DFT results

FeCo5Zn2 (I4/mmm), (100) surface, 7.9 Å film by r2SCAN meta-GGA => WF 4.83 eV
PdCo2Ge2 (P4/mbm), (100) surface, 6.8 Å film by DFT-LDA => WF 4.90 eV